Within vdW-DF, CaPt3O6 (Cmmm) is found to have an average volume per atom of 12.7 Å³ per atom.
Within PET-OMat-S (machine-learned potential), InSnTe2 (P4/mmm) is found to have an average volume per atom of 32.1 Å³ per atom.
AgAuS (Fddd) (+1.2% biaxial strain in the (001) plane) was studied in DFT-PBEsol, where its average volume per atom equals 20.2 Å³ per atom.
Within DFT-PBEsol, W5GeSi9 (Imm2) (-3.6% uniaxial strain along [010]) is found to have an average volume per atom of 13.3 Å³ per atom.